Calculated properties

A Ga atom (bonded to 5 O; 3.39 Å from the defect) at interstitial H (charge -1; as H on metal; nearest metals Ga at 1.7 Å, Zn at 1.7 Å, Ga at 3.0 Å, In at 3.3 Å and Ga at 3.4 Å) in amorphous InGaZnO4 was studied in HSE06 on r2SCAN geometries (remark: such values missed their lab check; a learned potential made the glass; the structure isn't a minimum in HSE06; usually not the lowest form at this charge), where its quadrupole coupling C_Q of ⁷¹Ga equals 25.8 MHz.
A Ga atom (bonded to 5 O; 3.25 Å from the defect) at an O vacancy (charge 0; the missing O was bonded to 3 Ga; nearest metals Ga at 1.5 Å, Ga at 1.7 Å, Ga at 2.2 Å, Ga at 3.3 Å and Ga at 3.5 Å) in amorphous Ga₂O₃ (a-Ga₂O₃) was studied in LAK on r2SCAN geometries (remark: such values missed their lab check; a learned potential made the glass), where its quadrupole coupling C_Q of ⁷¹Ga equals -15.3 MHz.